DFT results

[LAK on r²SCAN geometries] In-Ga-O in the amorphous phase (In:Ga at. ratio 2:1), O atom (bonded to 2 In and 2 Ga; to 3 In and 2 Ga without the defect; 3.27 Å from the defect) at an O vacancy holding two H (charge +2; as one H on metal and a hydroxyl; the missing O was bonded to 2 In and 2 Ga; nearest metals Ga at 1.8 Å, Ga at 1.9 Å, In at 2.7 Å, In at 3.2 Å and Ga at 3.5 Å) (remark: such values missed their lab check; a learned potential made the glass; includes a lasting rearrangement of the glass): quadrupole coupling C_Q of ¹⁷O = 2.94 MHz
[HSE06 on r²SCAN geometries] amorphous indium gallium zinc oxide with an atomic ratio of In:Ga:Zn = 5:1:6, O atom (bonded to 3 In and 1 Zn; 3.13 Å from the defect) at an O vacancy holding two H (charge +2; as one H on metal and a hydroxyl; the missing O was bonded to 2 In and 1 Ga; nearest metals Ga at 1.8 Å, In at 2.3 Å, In at 2.4 Å, Zn at 3.4 Å and Zn at 3.7 Å) (remark: such values missed their lab check; a learned potential made the glass): quadrupole coupling C_Q of ¹⁷O = -3.00 MHz
[HSE06 on r²SCAN geometries] amorphous indium gallium zinc oxide with an atomic ratio of In:Ga:Zn = 1:2:1, O atom (bonded to 4 In; 2.75 Å from the defect) at an O vacancy holding two H (charge +2; as one H on metal and a hydroxyl; the missing O was bonded to 2 In, 1 Ga and 1 Zn; nearest metals Zn at 2.0 Å, In at 2.2 Å, In at 2.3 Å, Ga at 2.5 Å and In at 3.4 Å) (remark: such values missed their lab check; a learned potential made the glass): quadrupole coupling C_Q of ¹⁷O = -2.53 MHz
[HSE06 on r²SCAN geometries] amorphous In-Zn oxide (In:Zn = 1:2), O atom (bonded to 2 In and 2 Zn; 3.23 Å from the defect) at interstitial H (charge -1; as H on metal; nearest metals Zn at 1.6 Å, In at 2.2 Å, Zn at 2.4 Å, In at 3.1 Å and Zn at 3.1 Å) (remark: such values missed their lab check; a learned potential made the glass; usually not the lowest form at this charge): quadrupole coupling C_Q of ¹⁷O = 2.77 MHz
[HSE06 on r²SCAN geometries] amorphous In-Ga oxide (In:Ga = 1:5), O atom (bonded to 3 Ga; 3.60 Å from the defect) at interstitial H (charge -1; as a hydroxyl; nearest metals Ga at 2.5 Å, In at 2.7 Å, Ga at 2.7 Å, Ga at 2.9 Å and Ga at 2.9 Å) (remark: such values missed their lab check; a learned potential made the glass; metals trap two of the electrons, and in HSE06 such forms are almost never as stable as charge +1): quadrupole coupling C_Q of ¹⁷O = 6.33 MHz
[LAK on r²SCAN geometries] Ga-Zn-O in the amorphous phase (Ga:Zn at. ratio 1:1), O atom (neighbours Ga at 1.91 Å (which has 4 O), Ga at 1.92 Å (4 O), Ga at 1.98 Å (4 O); 2.19 Å from the defect) at an O vacancy (charge +2; the missing O was bonded to 3 Ga; nearest metals Ga at 1.8 Å, Ga at 1.8 Å, Ga at 2.3 Å, Zn at 3.3 Å and Zn at 3.4 Å) (remark: such values missed their lab check; a learned potential made the glass; includes a lasting rearrangement of the glass): quadrupole coupling C_Q of ¹⁷O = 5.62 MHz, field-gradient asymmetry η = 0.52
[HSE06 on r²SCAN geometries] amorphous Ga-Zn oxide (Ga:Zn = 5:1), O atom (neighbours Ga at 1.82 Å (which has 4 O), Ga at 1.94 Å (4 O), Ga at 1.94 Å (5 O); H at 2.29 Å; 2.29 Å from the defect) at an O vacancy with one H 2.2 Å away (charge -1; as H on metal; the missing O was bonded to 2 Ga and 1 Zn; the metals nearest to the vacant site are Ga at 1.4 Å, Ga at 1.6 Å, Zn at 2.4 Å, Ga at 2.7 Å and Zn at 3.1 Å) (remark: such values missed their lab check; a learned potential made the glass; metals trap two of the electrons): quadrupole coupling C_Q of ¹⁷O = 5.63 MHz, field-gradient asymmetry η = 0.38
[r²SCAN with semicore states] amorphous indium gallium zinc oxide with an atomic ratio of In:Ga:Zn = 3:1:1, O atom (bonded to 2 In and 1 Zn at 1.88 to 2.08 Å), quenched, defect-free, sample ID 5 (remark: such values missed their lab check; a learned potential made the glass): quadrupole coupling C_Q of ¹⁷O = 5.33 MHz
[DFT-r2SCAN] amorphous In-Zn oxide (In:Zn = 1:5), O atom (bonded to 2 In and 2 Zn; 3.45 Å from the defect) at an O vacancy holding one H (charge +1; as H on metal; the missing O was bonded to 4 Zn; nearest metals Zn at 1.9 Å, Zn at 1.9 Å, Zn at 2.1 Å, Zn at 2.6 Å and Zn at 3.2 Å) (remark: such values missed their lab check; a learned potential made the glass): quadrupole coupling C_Q of ¹⁷O = 2.27 MHz, field-gradient asymmetry η = 0.22
[HSE06 on r²SCAN geometries] amorphous In-Ga-Zn oxide (In:Ga:Zn = 2:3:1), O atom (bonded to 2 In and 1 Ga; 2.57 Å from the defect) at an O vacancy with one H 5.5 Å away (charge +1; as H on metal; the missing O was bonded to 1 In and 2 Ga; the metals nearest to the vacant site are Ga at 1.8 Å, Ga at 2.1 Å, In at 2.3 Å, Ga at 2.8 Å and Ga at 3.3 Å) (remark: such values missed their lab check; a learned potential made the glass): quadrupole coupling C_Q of ¹⁷O = 4.32 MHz
[LAK on r²SCAN geometries] amorphous In-Ga-Zn oxide (In:Ga:Zn = 5:1:3), O atom (bonded to 2 In and 2 Zn; 2.87 Å from the defect) at an O vacancy (charge +2; the missing O was bonded to 2 In and 2 Zn; nearest metals In at 2.1 Å, Zn at 2.2 Å, In at 2.6 Å, Zn at 2.8 Å and In at 3.4 Å) (remark: such values missed their lab check; a learned potential made the glass; the sign means little, as η is near 1): quadrupole coupling C_Q of ¹⁷O = 2.22 MHz
[DFT-r2SCAN] amorphous indium gallium zinc oxide with an atomic ratio of In:Ga:Zn = 2:1:1, O atom (bonded to 4 In; 2.92 Å from the defect) at an O vacancy with one H 2.2 Å away (charge -1; as H on metal; the missing O was bonded to 1 In and 2 Ga; the metals nearest to the vacant site are Ga at 1.0 Å, Ga at 1.8 Å, In at 2.7 Å, In at 3.0 Å and Zn at 3.4 Å) (remark: such values missed their lab check; a learned potential made the glass; metals trap two of the electrons, and in HSE06 such forms are almost never as stable as charge +1): quadrupole coupling C_Q of ¹⁷O = 1.46 MHz, field-gradient asymmetry η = 0.81
[DFT-r2SCAN] amorphous indium gallium zinc oxide with an atomic ratio of In:Ga:Zn = 1:3:2, O atom (bonded to 2 Ga and 1 Zn; 3.21 Å from the defect) at an O vacancy holding one H (charge -1; as H on metal; the missing O was bonded to 2 Ga and 1 Zn; nearest metals Ga at 1.5 Å, Ga at 1.7 Å, Zn at 2.3 Å, Ga at 3.2 Å and Ga at 3.3 Å) (remark: such values missed their lab check; a learned potential made the glass; metals trap two of the electrons, and in HSE06 such forms are almost never as stable as charge +1): quadrupole coupling C_Q of ¹⁷O = 4.55 MHz, field-gradient asymmetry η = 0.43
[LAK on r²SCAN geometries] amorphous In-Zn oxide (In:Zn = 2:1), O atom (bonded to 2 In and 2 Zn at 1.93 to 2.42 Å), defect-free, quenched sample 6 (remark: such values missed their lab check; a learned potential made the glass): quadrupole coupling C_Q of ¹⁷O = 5.30 MHz
[LAK on r²SCAN geometries] Ga-Zn-O in the amorphous phase (Ga:Zn at. ratio 2:1), O atom (bonded to 2 Ga and 1 Zn at 1.84 to 1.97 Å) (the higher in coupling of 2 such), quenched, defect-free, sample ID 6 (remark: such values missed their lab check; a learned potential made the glass): quadrupole coupling C_Q of ¹⁷O = 5.06 MHz
[r²SCAN with semicore states] amorphous In-Ga-Zn oxide (In:Ga:Zn = 1:4:1), O atom (bonded to 2 In and 2 Ga at 1.87 to 2.21 Å), defect-free, quenched sample 7 (remark: such values missed their lab check; a learned potential made the glass): quadrupole coupling C_Q of ¹⁷O = -2.88 MHz
[r²SCAN with semicore states] amorphous indium gallium zinc oxide with an atomic ratio of In:Ga:Zn = 4:1:1, O atom (bonded to 2 In and 1 Ga at 1.80 to 2.31 Å), quenched, defect-free, sample ID 6 (remark: such values missed their lab check; a learned potential made the glass): quadrupole coupling C_Q of ¹⁷O = 2.08 MHz
[LAK on r²SCAN geometries] In-Ga-O in the amorphous phase (In:Ga at. ratio 3:1), O atom (bonded to 2 In and 2 Ga; 3.43 Å from the defect) at an O vacancy with one H 3.2 Å away (charge -1; as H on metal; the missing O was bonded to 4 In; the metals nearest to the vacant site are In at 1.8 Å, In at 1.8 Å, In at 2.4 Å, In at 3.8 Å and In at 3.8 Å) (remark: such values missed their lab check; a learned potential made the glass; metals trap two of the electrons, and in HSE06 such forms are almost never as stable as charge +1): quadrupole coupling C_Q of ¹⁷O = -2.49 MHz
[r²SCAN with semicore states] amorphous indium gallium zinc oxide with an atomic ratio of In:Ga:Zn = 10:1:1, O atom (bonded to 3 In and 1 Zn at 1.98 to 2.22 Å), quenched, defect-free, sample ID 7 (remark: such values missed their lab check; a learned potential made the glass): quadrupole coupling C_Q of ¹⁷O = 1.01 MHz
[LAK on r²SCAN geometries] Ga-Zn-O in the amorphous phase (Ga:Zn at. ratio 1:2), O atom (neighbours Ga at 1.84 Å (which has 4 O), Zn at 1.92 Å (4 O), Zn at 2.15 Å (4 O), Zn at 2.32 Å (4 O); 2.53 Å from the defect) at an O vacancy holding one H (charge +1; as H on metal; the missing O was bonded to 4 Zn; nearest metals Zn at 1.7 Å, Zn at 2.0 Å, Zn at 2.2 Å, Zn at 2.7 Å and Zn at 3.2 Å) (remark: such values missed their lab check; a learned potential made the glass; the sign means little, as η is near 1): quadrupole coupling C_Q of ¹⁷O = 2.63 MHz, field-gradient asymmetry η = 0.99
[DFT-r2SCAN] amorphous indium gallium zinc oxide with an atomic ratio of In:Ga:Zn = 3:1:2, O atom (bonded to 2 In, 1 Ga and 1 Zn; 3.67 Å from the defect) at an O vacancy (charge 0; the missing O was bonded to 2 In, 1 Ga and 1 Zn; nearest metals In at 1.7 Å, Ga at 1.8 Å, In at 2.7 Å, Zn at 2.7 Å and Ga at 3.6 Å) (remark: such values missed their lab check; a learned potential made the glass): quadrupole coupling C_Q of ¹⁷O = 4.14 MHz, field-gradient asymmetry η = 0.84
[LAK on r²SCAN geometries] low-density a-InGaZnO4 model with ρ = 4.75 g·cm⁻³, O atom (bonded to 1 In and 2 Ga; 3.43 Å from the defect) at two interstitial H from a split H2 (charge 0; as one H on metal and a hydroxyl; the metals nearest to either H are Zn at 1.9 Å, In at 1.9 Å, Ga at 2.4 Å, In at 2.5 Å and Zn at 3.2 Å) (remark: such values missed their lab check; a learned potential made the glass): quadrupole coupling C_Q of ¹⁷O = 5.10 MHz
[LAK on r²SCAN geometries] amorphous indium gallium zinc oxide with an atomic ratio of In:Ga:Zn = 3:2:1, O atom (bonded to 1 In and 2 Ga at 1.84 to 2.24 Å), quenched, defect-free, sample ID 6 (remark: such values missed their lab check; a learned potential made the glass): quadrupole coupling C_Q of ¹⁷O = 4.64 MHz
[r²SCAN with semicore states] amorphous indium gallium zinc oxide with an atomic ratio of In:Ga:Zn = 1:1:2, O atom (bonded to 1 In, 1 Ga and 1 Zn at 1.82 to 2.06 Å), quenched, defect-free, sample ID 7 (remark: such values missed their lab check; a learned potential made the glass): quadrupole coupling C_Q of ¹⁷O = 4.99 MHz
[LAK on r²SCAN geometries] In-Ga-O in the amorphous phase (In:Ga at. ratio 1:1), O atom (bonded to 1 In and 2 Ga; 2.65 Å from the defect) at interstitial H (charge -1; as H on metal; nearest metals Ga at 1.5 Å, Ga at 1.7 Å, Ga at 2.9 Å, In at 3.0 Å and In at 3.3 Å) (remark: such values missed their lab check; a learned potential made the glass; usually not the lowest form at this charge): quadrupole coupling C_Q of ¹⁷O = 4.99 MHz
[HSE06 on r²SCAN geometries] amorphous indium gallium zinc oxide with an atomic ratio of In:Ga:Zn = 2:1:3, O atom (bonded to 4 Zn; 2.87 Å from the defect) at an O vacancy holding two H (charge +2; as one H on metal and a hydroxyl; the missing O was bonded to 1 Ga and 3 Zn; nearest metals Zn at 1.9 Å, Zn at 2.0 Å, Zn at 2.3 Å, Ga at 3.1 Å and Zn at 3.4 Å) (remark: such values missed their lab check; a learned potential made the glass): quadrupole coupling C_Q of ¹⁷O = 2.90 MHz
[LAK on r²SCAN geometries] In-Ga-O in the amorphous phase (In:Ga at. ratio 1:2), O atom (bonded to 1 In and 2 Ga; 3.78 Å from the defect) at an O vacancy holding two H (charge +2; as one H on metal and a hydroxyl; the missing O was bonded to 3 Ga; nearest metals Ga at 2.0 Å, Ga at 2.1 Å, Ga at 2.3 Å, Ga at 2.8 Å and Ga at 3.1 Å) (remark: such values missed their lab check; a learned potential made the glass): quadrupole coupling C_Q of ¹⁷O = 4.02 MHz
[LAK on r²SCAN geometries] amorphous In-Ga-Zn oxide (In:Ga:Zn = 1:3:6), O atom (bonded to 2 Ga and 1 Zn at 1.85 to 2.02 Å) (the lower in coupling of 2 such), defect-free, quenched sample 5 (remark: such values missed their lab check; a learned potential made the glass; the sign means little, as η is near 1): quadrupole coupling C_Q of ¹⁷O = 3.05 MHz
[HSE06 on r²SCAN geometries] amorphous indium gallium zinc oxide with an atomic ratio of In:Ga:Zn = 2:1:2, O atom (bonded to 1 In, 1 Ga and 1 Zn; to 2 In, 1 Ga and 1 Zn without the defect; 2.29 Å from the defect) at an O vacancy (charge +2; the missing O was bonded to 2 In, 1 Ga and 1 Zn; nearest metals Zn at 2.0 Å, Ga at 2.5 Å, In at 2.6 Å, In at 2.7 Å and Ga at 2.8 Å) (remark: such values missed their lab check; a learned potential made the glass): quadrupole coupling C_Q of ¹⁷O = 4.37 MHz
[LAK on r²SCAN geometries] In-Zn-O in the amorphous phase (In:Zn at. ratio 5:1), O atom (bonded to 3 In; 3.43 Å from the defect) at an O vacancy holding one H (charge +1; as H on metal; the missing O was bonded to 3 In; nearest metals In at 2.1 Å, In at 2.3 Å, In at 2.4 Å, Zn at 3.1 Å and In at 3.8 Å) (remark: such values missed their lab check; a learned potential made the glass): quadrupole coupling C_Q of ¹⁷O = 3.98 MHz
[DFT-r2SCAN] In-Zn-O in the amorphous phase (In:Zn at. ratio 1:1), O atom (bonded to 2 In and 2 Zn; 3.53 Å from the defect) at an O vacancy (charge +2; the missing O was bonded to 1 In and 2 Zn; nearest metals Zn at 2.0 Å, In at 2.1 Å, Zn at 2.4 Å, Zn at 3.4 Å and Zn at 3.4 Å) (remark: such values missed their lab check; a learned potential made the glass; includes a lasting rearrangement of the glass): quadrupole coupling C_Q of ¹⁷O = -3.28 MHz, field-gradient asymmetry η = 0.89
[DFT-r2SCAN] amorphous In-Ga-Zn oxide (In:Ga:Zn = 1:1:4), O atom (bonded to 4 Zn; 2.49 Å from the defect) at an O vacancy with one H 2.1 Å away (charge -1; as H on metal; the missing O was bonded to 1 Ga and 2 Zn; the metals nearest to the vacant site are Ga at 1.5 Å, Zn at 1.6 Å, Zn at 1.9 Å, Ga at 3.3 Å and Zn at 3.4 Å) (remark: such values missed their lab check; a learned potential made the glass; it may ionize in a larger cell; metals trap two of the electrons, and in HSE06 such forms are almost never as stable as charge +1; the sign means little, as η is near 1): quadrupole coupling C_Q of ¹⁷O = -2.12 MHz, field-gradient asymmetry η = 0.94